Simulation summary

formula & symmetry & case & theory & remark & result \\
\hline
monoclinic Au₂CsF₇ & C2/c & positive charge carriers (holes) & r²SCAN + spin-orbit coupling & The holes are so heavy that they may hop rather than move in bands, which the calculation assumes & Seebeck coefficient S at T = 300 K and doping concentration 1e+18 cm⁻³ 719 μV K⁻¹; Seebeck coefficient S at T = 300 K and doping concentration 1e+19 cm⁻³ 521 μV K⁻¹; Seebeck coefficient S at T = 300 K and doping concentration 1e+20 cm⁻³ 324 μV K⁻¹; Seebeck coefficient S at T = 300 K and doping concentration 1e+21 cm⁻³ 134 μV K⁻¹ \\
orthorhombic SnSrBa₂O & Imma & negative charge carriers (e⁻) & r²SCAN + spin-orbit coupling & The undoped crystal's own electrons and holes change the coefficient by 10 μV/K or more up to 10¹⁹ per cm³ at 300 K, up to 10²⁰ at 600 K and up to 10²⁰ at 900 K, and the second set's often at heavier doping and lower temperature too. Those values, of which some even have their sign reversed, hang on the overlap, and on giving electrons and holes the same relaxation time. r2SCAN can close a real gap. HSE06 gives these bands no gap & Seebeck coefficient S at T = 300 K and doping concentration 1e+18 cm⁻³ -29 μV K⁻¹; Seebeck coefficient S at T = 300 K and doping concentration 1e+19 cm⁻³ -88 μV K⁻¹; Seebeck coefficient S at T = 300 K and doping concentration 1e+20 cm⁻³ -60 μV K⁻¹; Seebeck coefficient S at T = 300 K and doping concentration 1e+21 cm⁻³ -36 μV K⁻¹ \\
elpasolite HoKRb₂F₆ & Fm3̄m & negative charge carriers (e⁻) & hybrid DFT (HSE06) & - & Seebeck coefficient S at T = 300 K and doping concentration 1e+18 cm⁻³ -412 μV K⁻¹; Seebeck coefficient S at T = 300 K and doping concentration 1e+19 cm⁻³ -220 μV K⁻¹; Seebeck coefficient S at T = 300 K and doping concentration 1e+20 cm⁻³ -72 μV K⁻¹ \\
InNaSi₂O₆ clinopyroxene & - & positive charge carriers (holes) & r²SCAN + spin-orbit coupling & - & Seebeck coefficient S at T = 300 K and doping concentration 1e+18 cm⁻³ 692 μV K⁻¹; Seebeck coefficient S at T = 300 K and doping concentration 1e+19 cm⁻³ 494 μV K⁻¹; Seebeck coefficient S at T = 300 K and doping concentration 1e+20 cm⁻³ 298 μV K⁻¹; Seebeck coefficient S at T = 300 K and doping concentration 1e+21 cm⁻³ 117 μV K⁻¹ \\
orthorhombic Sn₄SrTe₅ & Immm & positive charge carriers (holes) & HSE06 + spin-orbit coupling & - & Seebeck coefficient S at T = 300 K and doping concentration 1e+18 cm⁻³ 258 μV K⁻¹; Seebeck coefficient S at T = 300 K and doping concentration 1e+19 cm⁻³ 116 μV K⁻¹; Seebeck coefficient S at T = 300 K and doping concentration 1e+20 cm⁻³ 92 μV K⁻¹; Seebeck coefficient S at T = 300 K and doping concentration 1e+21 cm⁻³ 26 μV K⁻¹ \\
cubic Ag₃PS₄ & P4̄3n & negative charge carriers (e⁻) & HSE06 + spin-orbit coupling & - & Seebeck coefficient S at T = 300 K and doping concentration 1e+18 cm⁻³ -310 μV K⁻¹; Seebeck coefficient S at T = 300 K and doping concentration 1e+19 cm⁻³ -133 μV K⁻¹; Seebeck coefficient S at T = 300 K and doping concentration 1e+20 cm⁻³ -36 μV K⁻¹ \\
CuInZrSe2S & Cmcm & electrons & HSE06 + spin-orbit coupling & - & Seebeck coefficient S at T = 300 K and doping concentration 1e+18 cm⁻³ -525 μV K⁻¹; Seebeck coefficient S at T = 300 K and doping concentration 1e+19 cm⁻³ -337 μV K⁻¹; Seebeck coefficient S at T = 300 K and doping concentration 1e+20 cm⁻³ -189 μV K⁻¹; Seebeck coefficient S at T = 300 K and doping concentration 1e+21 cm⁻³ -44 μV K⁻¹ \\
chalcopyrite GaAgTe₂ & - & positive charge carriers (holes) & r²SCAN + spin-orbit coupling & The undoped crystal's own electrons and holes change the coefficient by 10 μV/K or more up to 10¹⁸ per cm³ at 900 K, and the second set's often at heavier doping and lower temperature too. Those values hang on the gap, and on giving electrons and holes the same relaxation time. r2SCAN usually makes a gap too narrow. HSE06 gives these bands a gap of 1.05 eV & Seebeck coefficient S at T = 300 K and doping concentration 1e+18 cm⁻³ 370 μV K⁻¹; Seebeck coefficient S at T = 300 K and doping concentration 1e+19 cm⁻³ 199 μV K⁻¹; Seebeck coefficient S at T = 300 K and doping concentration 1e+20 cm⁻³ 94 μV K⁻¹; Seebeck coefficient S at T = 300 K and doping concentration 1e+21 cm⁻³ 31 μV K⁻¹ \\
fibrous red P & P-1 & electrons & r²SCAN + spin-orbit coupling & - & Seebeck coefficient S at T = 300 K and doping concentration 1e+18 cm⁻³ -618 μV K⁻¹; Seebeck coefficient S at T = 300 K and doping concentration 1e+19 cm⁻³ -420 μV K⁻¹; Seebeck coefficient S at T = 300 K and doping concentration 1e+20 cm⁻³ -230 μV K⁻¹; Seebeck coefficient S at T = 300 K and doping concentration 1e+21 cm⁻³ -63 μV K⁻¹ \\
K3VO2(SO4)2 & P21 & holes & r²SCAN + spin-orbit coupling & The holes are so heavy that they may hop rather than move in bands, which the calculation assumes & Seebeck coefficient S at T = 300 K and doping concentration 1e+18 cm⁻³ 775 μV K⁻¹; Seebeck coefficient S at T = 300 K and doping concentration 1e+19 cm⁻³ 576 μV K⁻¹; Seebeck coefficient S at T = 300 K and doping concentration 1e+20 cm⁻³ 377 μV K⁻¹; Seebeck coefficient S at T = 300 K and doping concentration 1e+21 cm⁻³ 172 μV K⁻¹ \\
orthorhombic YSi₃N₅ & P2₁2₁2₁ & positive charge carriers (holes) & r²SCAN + spin-orbit coupling & The holes are so heavy that they may hop rather than move in bands, which the calculation assumes & Seebeck coefficient S at T = 300 K and doping concentration 1e+18 cm⁻³ 729 μV K⁻¹; Seebeck coefficient S at T = 300 K and doping concentration 1e+19 cm⁻³ 531 μV K⁻¹; Seebeck coefficient S at T = 300 K and doping concentration 1e+20 cm⁻³ 333 μV K⁻¹; Seebeck coefficient S at T = 300 K and doping concentration 1e+21 cm⁻³ 138 μV K⁻¹ \\
rhombohedral Be₂BO₃F & R3̄c & positive charge carriers (holes) & r²SCAN + spin-orbit coupling & - & Seebeck coefficient S at T = 300 K and doping concentration 1e+18 cm⁻³ 660 μV K⁻¹; Seebeck coefficient S at T = 300 K and doping concentration 1e+19 cm⁻³ 463 μV K⁻¹; Seebeck coefficient S at T = 300 K and doping concentration 1e+20 cm⁻³ 269 μV K⁻¹; Seebeck coefficient S at T = 300 K and doping concentration 1e+21 cm⁻³ 106 μV K⁻¹ \\